Computed values

Neutral V(O) in alpha-copper(II) arsenate (P2_1/c) was studied in r²SCAN, where its change in net magnetic moment per vacancy equals 0.00 μB.

The (21-30) surface of ScMgIn (P-62m) was studied in r²SCAN, where its surface energy equals 1.2 J m⁻².

Within r²SCAN, In3GaO6 (R-3) is found to have an average volume per atom of 12 Å^3/atom.

VCo2Ni (R-3m) was studied in r²SCAN, where its ΔE_f equals -0.1 eV atom⁻¹.